HSE06 predicts that the P(Si)-P(Si) complex in zircon-type HfO4Si (charge +1, spin 1/2, about C1 symmetry, nucleus: Hf with 8 O at 2.10 to 2.37 Å, 3.52 Å from the atom with the most spin) (remark: this charge is never the stable one; the isotropic part lacks core polarization) has a principal component of A(¹⁷⁷Hf) with the smallest absolute value of -5.87 MHz, a ¹⁷⁷Hf HFC principal value A_ii (second largest in magnitude) of -7.08 MHz and a largest-magnitude principal value of the ¹⁷⁷Hf hyperfine tensor of -7.15 MHz.
DD-PBE0 on HSE06 geometries predicts that the La(Hf)-W(Hf) complex in baddeleyite-type HfO2 (charge +2, spin 1/2, about C1 symmetry, nucleus: Hf with 7 O at 2.01 to 2.56 Å, 2.56 Å from the atom with the most spin) (remark: the isotropic part lacks core polarization) has a ¹⁷⁷Hf isotropic hyperfine parameter a_iso of -19.5 MHz and a ¹⁷⁷Hf dipolar HFC A_dip (A∥ = A_iso + 2A_dip) of -0.86 MHz.
PBEsol on rescaled r2SCAN geometries predicts that a freestanding (100) thin film (t = 1.06 nm) of NTi (Fm-3m, cubic) (slab of 5 atomic layers, ordered Cl adlayer (5.6 atoms/nm²) on the top surface, 300 K, transport along [011]) (remark: not checked against measurements) has a G_ball/W (ΔE_F = -0.2 eV) of 13.1 G₀/nm, a G_ball/W (ΔE_F = -0.1 eV) of 13.8 G₀/nm, a G_ball/W (ΔE_F = +0.1 eV) of 16.2 G₀/nm and a G_ball/W (ΔE_F = +0.2 eV) of 16.7 G₀/nm.
r2SCAN+rVV10 gives antipolar Pbca-Hf0.25Zr0.75O2 with 3.12% of the host cations replaced by magnesium and 1.56% of the oxygen sites left vacant to compensate (no applied stress, one SQS realization with cell contents Zr24Hf7MgO63) (remark: not checked against measurements) a shortest edge length of the pseudo-cubic unit cell of 5.021 Å, an intermediate pseudo-cubic cell parameter of 5.086 Å and a maximum pseudocubic lattice parameter of 5.242 Å.
r²SCAN gives an O atom (bonded to 3 Ga; 2.79 Å from the defect) at an O vacancy holding two H (charge +2; as one H on metal and a hydroxyl; the missing O was bonded to 3 Ga; nearest metals Ga at 1.8 Å, Ga at 2.0 Å, Ga at 2.2 Å, Ga at 3.1 Å and Zn at 3.6 Å) in amorphous gallium-zinc oxide (5:1 Ga:Zn) (remark: not checked against measurements; a learned potential made the glass; without the cell's charged background, about 0.2 eV higher per unit of positive charge; with the core hole its sign may differ) an O 1s binding energy shift without final-state effects, relative to the O average in the defect-free film of 0.10 eV and an initial-state contribution to the O 1s binding energy shift, referenced to the same atom with no defect present of 0.21 eV.
DD-PBE0 on r2SCAN geometries predicts that an extra Co atom in amorphous SiO2 of ordinary density, built by bond switching (charge -1, Fermi level at mid-gap, mean over cells' lowest sites) (remark: not checked against measurements; the glass is a bond-switching model) has a dissolution energy with respect to a free Co atom of 2.53 eV.
r²SCAN gives chlorine grain-boundary diffusion along the CSL Σ5 (210)[001] symmetric tilt boundary in face-centred cubic silver (remark: this method missed its lab check) a segregation energy, E_seg, with respect to the most stable bulk site in Ag (negative for attraction) of -0.64 eV.
LAK on r2SCAN geometries gives an In atom (bonded to 5 O; 3.78 Å from the defect) at an O vacancy (charge 0; the missing O was bonded to 3 In; nearest metals In at 1.6 Å, In at 1.9 Å, In at 2.1 Å, In at 3.6 Å and In at 3.6 Å) in amorphous indium-zinc oxide (5:1 In:Zn) (remark: such values missed their lab check, which had only other elements; a learned potential made the glass) a ¹¹⁵In quadrupolar coupling constant C_Q of 229 MHz.
r²SCAN gives polar orthorhombic (Pca21) Hf0.5Zr0.5O2 with Y on 12.5% of the cation sites and W on 6.25% of the cation sites (stress-free, one quasi-random Hf13Zr13Y4W2O64 cell, uniform polarization reversal with the polar and spacer layers swapping roles) (remark: not checked against measurements) a polarization reversal barrier of 23.1 meV per formula unit, an energy of the switched state referenced to the as-built state, dopants staying on the same sites of 1.7 meV per formula unit and a ferroelectric polarization P_s along c, half of the total reversal 2P_s of 44.9 μC cm⁻².
r2SCAN+rVV10//rev-vdW-DF2 gives AlCl2F adsorbed on Al-terminated NiAl(100) (remark: the same calculation in rev-vdW-DF2 missed its lab check) an adsorbate binding energy (negative = attractive) of -2.99 eV and an E_f (vs. Al(s), HCl(g), HF(g), H2(g)) of -6.35 eV.
rev-vdW-DF2 predicts that SiH2Cl adsorbed on Co/Si-terminated CoSi(100) precovered with 3.2 Me-amd per nm² (1.56 nm² cell, Me-amd: N,N'-dimethylacetamidinate) (remark: the layer has a lower arrangement that the search missed) has a Bader net charge Q_ads of -0.28 e, a work function shift upon adsorption of 0.56 eV and an upper end of the adsorbate's harmonic vibrational spectrum of 2043 cm⁻¹.
DD-PBE0 on HSE06 geometries predicts that the La(Zr)-Y(Hf) complex in ordered Hf0.5Zr0.5O2 (Pc, monoclinic) (polar orthorhombic phase, Hf and Zr in alternate (001) planes, charge -1, spin 1/2, about C1 symmetry, nucleus: La with 8 O at 2.27 to 2.84 Å, part of the defect, 2.33 Å from the atom with the most spin) (remark: this charge is never the stable one) has a Voronoi spin population of the atom of 0.031 electrons.
RPBE ΔSCF on r2SCAN+rVV10 geometries gives a surface Ni atom (bonded to 9 Ni, and to Cl and Mo of the adsorbate; 0.1 Å above the adsorbate-free surface's top heavy atom; one of 2 alike) beside the adsorbed product of the step MoCl5 → MoCl4* + Cl* on clean Ni(111) (adsorbate coverage of 1.20 per nm²) (remark: its lab check passed, but had no case like this; its calibration, in a metal, may not carry over; the product may have lower forms; about the mean of a spin-split line) a Ni 2p3/2 core-level binding energy relative to E_F (calibrated against one experimental peak) of 851.95 eV.
PBEsol ΔSCF on r2SCAN+rVV10 geometries predicts that an O atom (in C5H5FeO3; bonded to 2 O) of the adsorbed product of the step O-Fe(C5H5)* + O3 → O-Fe(C5H5O3)* (earlier: FeCp2 binds at O-H and loses Cp as CpH) on α-cristobalite SiO2(101) with 4.9 single silanols per nm² (coverage 0.61 per nm²) (remark: not checked against measurements; the product may have lower forms; less sure, as electrons probably drifted into a level that the hole pulls down) has an oxygen 1s core-level binding-energy shift relative to O bonded to 2 O in gaseous O3 of -6.86 eV.
r²SCAN predicts that Ni diffusing interstitially in CHf (Fm-3m, cubic) has a Bader charge of Ni in the lowest-energy configuration of -0.04 e, a magnetic moment of the nickel atom in the minimum-energy configuration of 0 μB, a ΔV_rel (ground state) of 15.3 Å3, a minimum Ni-C distance in the ground state of 2.02 Å and a minimum Ni-Hf distance in the ground state of 2.27 Å.
PBE0-D3(BJ) on r2SCAN+rVV10 geometries gives one H2 molecule in amorphous Y2Si2O7 network (at one cell's bottleneck, in a ring of 3 Y and 3 O atoms, centred 1.86 Å from the nearest atom of the undisturbed glass, closest contact H to O 1.86 Å) (remark: not checked against measurements; a learned potential made the glass; bonds of the glass change; a lower path may be missing) a percolation barrier for permeation through the glass, measured from the free gas of 1.24 eV and a migration energy E_m (deepest site to the peak of the lowest-barrier path across the glass) of 1.35 eV.
RPBE ΔSCF on r2SCAN+rVV10 geometries gives a Ru atom (in C5H5Ru; bonded to 5 C, and to 4 Al of the surface) of the adsorbed product of the step RuCp2 → Ru(C5H5)* + C5H5* on bare Al(111) (coverage 0.91 per nm²) (remark: its lab check passed, but had no case like this; its calibration, in a metal, may not carry over; the product may have lower forms; less sure for a transition metal in a compound) a Ru 3d5/2 core-level binding energy relative to E_F (calibrated against one experimental peak) of 279.39 eV.
DD-PBE0 on HSE06 geometries gives As on Ge's site next to interstitial H in rutile GeO2 (P42/mnm) (charge +1, spin 1/2, about C1 symmetry, nucleus: As with 6 O at 1.80 to 2.21 Å, part of the defect and with the most spin) (remark: this charge is never the stable one) a C_Q(⁷⁵As) of -49.1 MHz and a Voronoi spin population of the atom of 0.317 electrons.
CCSD(T)//ωB97X-D3(BJ) gives the gas-phase dissociation InMe2(nBu) → InMe(nBu) + CH3 (remark: not checked against measurements) a bond dissociation energy at 0 K of 2.73 eV.
r²SCAN gives a near-interface Si vacancy bearing 2 H atoms in the HfSiO4/Si(001) stack (3.1 Å inside the Si from interface 1, where its top (001) surface meets HfSiO4) (remark: one site in one model; shallow levels aren't counted; includes a wider rearrangement of the stack) a stable charge state throughout the Si band gap of 0.00 e.
RPBE predicts that P solute occupying a host-atom site in the Σ5 (310)/[001] symmetric tilt GB of fcc Cu (40-site bicrystal, 3.6 Å wide at its narrowest, GBs every 12 Å, one P atom per 0.20 nm² of GB, strained along the GB normal at 0 K with lateral lattice constants fixed, ε = 0 at the pristine bicrystal length, positive = tensile) has a stress along the loading direction at 0% strain of 1.0 GPa, a stress along the loading direction at 3% strain of 4.9 GPa, a stress along the loading direction at 6% strain of 7.9 GPa, a stress along the loading direction at 7.5% strain of 8.9 GPa, a stress along the loading direction at 8.25% strain of 9.2 GPa and a stress along the loading direction at 9% strain of 7.6 GPa.
HSE06 gives the Al(In)-W(In) complex in c-In2O3 (lowest-energy structure taken separately for each charge) (remark: not checked against measurements) a minimum dE_f/dε over defect orientations for biaxial tensile strain in the (001) plane, q = +3, E_F at the VBM of 91 meV/%, a (dE_f/dε_∥)_max over orientations, (001) biaxial strain, tension positive, q = +3, E_F = E_VBM of 120 meV/%, a strain sensitivity of the defect formation energy under [110] uniaxial tensile stress, signed minimum over orientations (q = +3, Fermi level at VBM) of 27 meV/% and a formation energy change per unit tensile strain under [110] uniaxial stress, highest value over orientations, q = +3, E_F at the valence band maximum of 43 meV/%.
r2SCAN with semicore states predicts that an In atom (bonded to 5 O at 2.04 to 2.17 Å) in amorphous mixed oxide of indium, gallium and zinc in the atomic proportions 1:3:2 (defect-free quenched configuration #6) (remark: such values missed their lab check, which had only other elements; a learned potential made the glass) has a ¹¹⁵In quadrupolar coupling constant C_Q of 313 MHz.
HSE06 on r2SCAN geometries predicts that a Zn atom (bonded to 4 O; 3.72 Å from the defect) at an O vacancy holding one H (charge +1; as H on metal; the missing O was bonded to 2 Ga and 1 Zn; nearest metals Ga at 1.7 Å, Zn at 2.0 Å, Ga at 2.9 Å, Zn at 3.1 Å and Ga at 3.4 Å) in amorphous Ga-Zn oxide (Ga:Zn = 1:5) (remark: such values missed their lab check; a learned potential made the glass) has a ⁶⁷Zn C_Q of 27.8 MHz.
ωB97M-V/SMD//B3LYP-D4 gives the second transition state in the aqueous cleavage of the Si-O bond of Si(NH2)(OH)2-OSiH3 (a cluster model of silicon oxynitride) by water (helped by NH3) (3 further explicit waters, etchant at 1 mol/L, associative path; at this point: Si-O breaks) a Si-O Wiberg bond order (bond to the leaving group) of 0.19, an IAO charge on the central Si atom of 1.83 e and a net atomic charge of the leaving O from IAO population analysis of -1.02 e.
HSE06 on r2SCAN geometries gives an O atom (bonded to 1 In, 1 Ga and 1 Zn; 2.73 Å from the defect) at interstitial H (charge -1; as H on metal; nearest metals Zn at 1.7 Å, Ga at 1.9 Å, Zn at 2.4 Å, Ga at 2.5 Å and In at 3.4 Å) in amorphous mixed oxide of indium, gallium and zinc in the atomic proportions 1:2:1 (remark: such values missed their lab check; a learned potential made the glass; usually not the lowest form at this charge) a ¹⁷O quadrupolar coupling constant C_Q of 5.23 MHz.
PBEsol on r2SCAN+rVV10 geometries gives a substrate-free Hf0.5Zr0.5O2 film 6 cation layers thick, cut parallel to the (101) plane of the tetragonal P42/nmc crystal (indexed on a 3.6 × 3.6 × 5.2 Å cell, Hf and Zr in alternate planes, with 2 H2O taken up on each face, doped with 1 Sr for Hf and 1 O vacancy per 45 Å² cell, dopants in the second cation layer at the face with the higher vacuum level before doping) (remark: the same calculation in r2SCAN+rVV10 missed its lab check; includes a lasting rearrangement of the host) an energy of segregation from the centre of the film (negative if favourable) of -0.401 eV per Sr.
PW6B95-D3(BJ)//ωB97X-D3(BJ) gives the product complex of the gas-phase ligand exchange Hf(N(CH3)2)3Cp + AlCl3 → Hf(N(CH3)2)2CpCl + Al(N(CH3)2)Cl2 (singlet) (remark: not checked against measurements) a ΔH(298 K) relative to separated reactants of -254.6 kJ mol⁻¹.
rev-vdW-DF2 predicts that the formation of SiH* and hfac* from SiHOC(CF3)(CHC(CF3)(O))* on the (100) facet of Ir (hfac: hexafluoroacetylacetonate) (remark: not checked against measurements) has a reaction energy with each species adsorbed separately of -0.68 eV.
harmonic transition-state theory on optB88-vdW//rev-vdW-DF2 gives the reaction RhCl(PF3)2* → RhCl(PF3)* + PF3* on Rh(211) precovered with 4.5 Si per nm² (1.78 nm² cell) (remark: the same calculation in rev-vdW-DF2 missed its lab check on clean surfaces' barriers; no saddle, as the path falls straight to the products; may be too fast, as any rise to the separated fragments isn't counted; further bonds break past the saddle) a log10 of the reactive sticking coefficient at 300 °C of 0.0.
HSE06 on r2SCAN geometries predicts that barium interstitial in amorphous La2O3 (electron chemical potential at midgap) (remark: not checked against measurements; a learned potential made the glass) has a stable charge state q of 2 e.
TASK predicts that interstitial H near the interface of SiO2 on relaxed Si0.25Ge0.75(001) (1.5 Å from interface 2 in a-SiO2, bonded to 1 O for q = +1 and to 1 Si for q = -1) (remark: one site in one model; the H stays a proton, with its electrons on the stack's own atoms; its depth differs with its charge; the same calculation in HSE06 missed its lab check) has a U_eff = E(q+1) + E(q−1) − 2E(q) at q = 0 of -0.26 eV.